DFT results

* Al3PAs2 in Imm2, #44, neutral Va_As, 30-atom cell: HSE06 hybrid DFT theoretical widest gap in the density of states around EF 0.938 eV, theoretical E_gap (HOMO-LUMO) 0.414 eV, total magnetization of the cell 1 Bohr magnetons, maximum site-projected spin moment 0.064 Bohr magnetons
* SrPbTi2O6 in Pmm2: PBEsol0 theoretical widest gap in the density of states around EF 4.080 eV, theoretical E_gap (HOMO-LUMO) 4.080 eV [measured: Pb0.5Sr0.5TiO3 (alloy): optical gap 3.55 eV (film)]